DFT results

r²SCAN predicts that Y substituting for Sc in Ca2ScOsO6 [P21/c] (1 in 4) (remark: not the ground state) has a net spin moment of the cell of 12 μB. r²SCAN gives Ta substituting for Nb (4-fold site) in SrNb5O8 [P4/m] (1 in 10) a density of states within about 0.4 eV of the Fermi level of 0.168 states/eV per atom. r²SCAN gives Ti2NiP [P21/m] a shortest distance between two atoms of 2.240 Å. GGA-PBEsol gives a neutral native O interstitial in hexagonal FrYO2 [P6_3/mmc] (32-atom simulation cell) a net spin moment of the cell of 2 μB and a largest spin moment on one atom of 0.896 μB. PET-MAD-S 1.6 (machine-learned potential) gives tetragonal Ru2RhPt [P4mm] a shear modulus (Hill average) of 140.4 GPa, a Young's modulus (Hill average) of 356.6 GPa, an elastic constant C11 of 493.4 GPa, an elastic constant C12 of 107.9 GPa, an elastic constant C13 of 181.2 GPa and an elastic constant C33 of 395.9 GPa. GGA-PBEsol predicts that a (010)-oriented surface of orthorhombic Ba3Ag5 [Cmcm] (11.6 Å thick) has a work function of 2.17 eV. GGA-PBEsol gives a neutral vacancy on the Cu sublattice in tetragonal Ti2Rh9Cu [P4/mmm] (48-site supercell, all Δμ = 0 relative to the elemental phases) a formation energy of 1.75 eV. r²SCAN gives SrAgCu2 [R3m] a volume of 21.6 Å³/atom.